Simulation summary

OH-terminated a-MoO3 (4.1 OH/nm²) as a model for molybdenum native oxide, reaction HfCp2Cl2 → Hf(C5H5)2Cl* + Cl* (HfCp2Cl2 = dichlorobis(cyclopentadienyl)hafnium), 1.46 nm² of surface per supercell by r2SCAN+rVV10 (remark: not checked against measurements; one patch of a glass that a learned potential made) → reaction energy from the separated reactants to the adsorbed products -1.29 eV
RuSi(110) (CsCl prototype, Ru/Si termination) with S on one Si site 4.2 Å deep by rev-vdW-DF2 (remark: this method missed its lab check on pure metals) → ΔE for host + H2S(g) → host with S replacing one Si + H2(g) + Si(s) 1.85 eV
Zr(NMe2)4 adsorbed on Si(100)-(2×1), with one F on each dimer atom, coverage 0.85 per nm², reacted: split into ZrC4H12N2F2 (with F2 from the surface, unbound) and 2 × C2H6N (on Si), 2 Zr-N bonds opened by r2SCAN+rVV10 (remark: not checked against measurements; other products may be lower) → reactive adsorption energy relative to the gas-phase molecule (negative = exothermic) -2.72 eV
•Si≡C3 defect near the SiO2/4H-SiC(1-100) interface, 0.3 Å into the 4H-SiC from interface 2, total charge 0, reaction: Si• + H2 → Si-H + H by r2SCAN+rVV10 (remark: one path at one site in one model; a doubtful saddle; no saddle lies above both ends; the same calculation in HSE06 missed its lab check) → energy of the transition state with respect to the neutral dangling bond plus free H2 0.75 eV
AlN(0001), with NH2 on three in four of the top Al atoms and NH3 on the rest, C atom (in C5HF6O2, which has no bond to the surface; bonded to H and 2 C) of reacted hexafluoroacetylacetone (enol) (split into C5HF6O2 (with no bond to the surface) and H (on N)), coverage 1.00 per nm² by PBEsol ΔSCF on r2SCAN+rVV10 geometries (remark: not checked against measurements; the slab has an unscreened polarization field; other products may be lower) → C 1s core-level shift relative to C bonded to H and 2 C in gas-phase Hhfac -3.61 eV
F-substituted β-Si3N4(10-10) (6.0 N nm⁻² removed from the bare surface, 3 F added per N removed), reaction N(surface) + 3 HF(g) → 3 F(surface) + NH3(g), periodic surface cell, 1.32 nm² in area by HSE06//r2SCAN+rVV10 (remark: not checked against measurements; a rebuilt layer, which a real surface needn't reach) → average reaction energy from zero to this coverage -4.93 eV, mean differential reaction energy over the coverage step from 4.5 per nm² to this coverage -2.77 eV
the gas-phase dissociative electron attachment e⁻ + SiH2(NMe3) → SiH(NMe3) + H⁻ by ωB97M-V//ωB97X-D3(BJ) (remark: not checked against measurements) → thermodynamic threshold (T = 0 K) 2.62 eV
single Na atom on freestanding 1H-phase WSe2 monolayer with two Se vacancies on opposite faces at nearest sites by RPBE on r2SCAN+rVV10 geometries (remark: the same calculation in r2SCAN+rVV10 missed its lab check) → adsorption energy at the most stable site, relative to the isolated atom (positive = bound) 1.41 eV, saddle-point energy for passing through, measured from the free-atom limit 3.88 eV, energy at the most stable site relative to an adatom on the pristine sheet -1.24 eV, energy relative to an adatom on the pristine sheet at the transition state for passing through 4.05 eV
monoclinic HfO2 (space group P21/c), Mn on Hf's site, charge 0, spin 3/2, about C1 symmetry, nucleus: Mn with 6 O at 1.84 to 2.16 Å, part of the defect and with the most spin by HSE06 (remark: transition-metal guests' couplings missed their lab check; the orbital term is left out, and may be large) → A_iso(⁵⁵Mn) -125 MHz, ⁵⁵Mn dipolar HFC constant (A∥ − A_iso)/2 4.98 MHz
2H-WSe2, rhenium-on-tungsten substitution (Re_W), 2H polytype, at the measured lattice, charge +1, atom: Se with 1 Re at 2.51 Å and 2 W at 2.52 Å, 2.5 Å from the defect by PBEsol ΔSCF on r2SCAN geometries (remark: such values missed their lab check, which had only other elements) → EB(Se 3d) − EB(Se 3d, perfect crystal) 0.56 eV
zinc-blende Si0.5Ge0.5, hydrogen interstitial defect paired with an oxygen interstitial defect (H_i–O_i), an ordered alloy, charge -1, Cs symmetry, local vibrational mode: the 5th highest of 8, mainly a stretch of Ge-O by r2SCAN → ν_harm(¹⁸O) − ν_harm(¹⁶O) for isotopic substitution of the defect O -19.9 1/cm
GaP, gallium–phosphorus divacancy (V_Ga–V_P), charge +2, spin 1, about Cs symmetry, nucleus: P with 4 Ga at 2.36 to 2.37 Å, 3.89 Å from the atom with the most spin, mean of 2 alike by r2SCAN on HSE06 geometries → net unpaired spin inside the atomic Voronoi polyhedron 0.041 electrons
H2S adsorbed on fluorinated hexagonal La2O3(0001), with 15.0 F per nm², associative (non-dissociative) adsorption at 0.83 nm⁻² by r2SCAN+rVV10 (remark: one of several forms of this termination; the surface is metastable, as it has a lower form) → shortest interfacial S-La bond, adsorbate S to substrate La 3.18 angstrom, largest adsorption-induced change in S-H bond length 0.003 angstrom
a stack of α-In2Se3-type In2S3 (fourfold side down), α-In2Se3-type In2S3 (fourfold side down) and α-In2Se3-type In2S3 (fourfold side up) (bottom to top) in AbBcA BcCaB CbAaC stacking, sites lettered from the bottom, anions in capitals by optB86b-vdW (remark: not checked against measurements; rough, as the gap is nearly or fully closed) → van der Waals gap between the facing atomic planes of layers 1 and 2 from the bottom 2.882 angstrom, van der Waals gap between the facing atomic planes of layers 2 and 3 from the bottom 2.884 angstrom
HCHO adsorbed on CoSi(100) exposing both Co and Si atoms by detailed balance with unit sticking on r2SCAN+rVV10//rev-vdW-DF2 (remark: the same calculation in rev-vdW-DF2 missed its lab check on binding energies; the slab's lower magnetic state isn't used) → log10(k_des/s⁻¹) at 200 °C -0.4, log10(k_des/s⁻¹) at 300 °C 2.6, log10(k_des/s⁻¹) at 400 °C 4.7
the reaction Al(CH3)2BrCl* + ScBr2* → Al(CH3)BrCl* + Sc(CH3)Br2* on Al/Sc-terminated Al3Sc(111) by r2SCAN+rVV10//rev-vdW-DF2 (remark: this method puts whole depositions too far uphill) → ΔrE for separately adsorbed species -0.54 eV